| crystal | space group | method | result |
|---|---|---|---|
| monoclinic Zn2CoSe3·8H2O | #4 | r²SCAN+rVV10 | E_form -0.96 eV atom⁻¹ |
| Sr2MnO2(BO3) | Ima2 | r²SCAN+U | magnetization M 0.00 Bohr magnetons per atom |